formula, system, theory, remark, min. Si-Co bond distance [Å], longest Si–Co bond [Å], Si–N bond length to the adsorbate [Å]
adsorbate-free CoSi₂(111) cut to expose an intact Si-Co-Si sandwich layer, "surface Si atom (bonded to 3 Co, and to N of the adsorbate; 0.1 Å above the adsorbate-free surface's top heavy atom) beside reacted SiH2(NEt2)2 (split into C8H21N2Si (on Co and Si) and H (on Co)), adsorbate coverage of 0.91 per nm²", r2SCAN+rVV10, other products may be lower, 2.26, 2.31, 2.06